Computed values

ZrInNaSe<sub>3</sub> (space group P2<sub>1</sub>/m), on the lattice of AgInZrSe3; PET-OMat-S (machine-learned potential) (remark: without LO-TO splitting); highest Γ-point phonon frequency: 297 cm⁻¹
Cd<sub>3</sub>BeS<sub>4</sub> (space group P-43m); PBEsol; highest phonon frequency at q = 0 for the cell used in the calculation: 475.1 cm⁻¹; mixing energy relative to CdS and BeS in the F-43m structure: 44.21 meV per atom
rock-salt barium selenide (space group Fm-3m); GAM; highest phonon frequency at q = 0 for the cell used in the calculation: 92.49 cm⁻¹
Al<sub>4</sub>Ga<sub>2</sub>N<sub>5</sub>As (space group Cm); PET-OMat-S (machine-learned potential); E<sub>form</sub>: -0.8 eV atom⁻¹
BaSrCa2Ge2 (space group Pmn21), on the lattice of BaSrCa2Sn2; PBEsol; lowest zone-centre optic mode frequency (negative when imaginary): 44.87 cm⁻¹
Al<sub>7</sub>AgLa<sub>2</sub> (space group P4mm); PET-OMAD-S (machine-learned potential); E<sub>form</sub>: -0.3 eV atom⁻¹
MgCaGe (space group P4/nmm); PBEsol (remark: without LO-TO splitting); highest Γ-point phonon frequency: 285 cm⁻¹
AuNaC<sub>2</sub> (space group C2/m); PBEsol (remark: doubtful); average high-frequency dielectric constant: 5.240; static refractive index n(0) averaged over directions: 2.289
Ag2ZnSnS3Te (space group Cm); r2SCAN; mean atomic volume: 25 A^3/atom
Nb<sub>3</sub>Si<sub>5</sub>As (space group C2); r2SCAN; N(E) within ~0.2 eV of E<sub>F</sub>: 0.282 states/eV per atom
In<sub>4</sub>NP<sub>3</sub> (space group R3m), +3% biaxial strain in the (0001) plane, other dimensions held; r2SCAN; lowest zone-centre optic mode frequency (negative when imaginary): 44.47 cm⁻¹
W<sub>3</sub>TaTi<sub>2</sub> (space group Cmmm); vdW-DF-C09; calculated VBM–CBM gap: 0.0 eV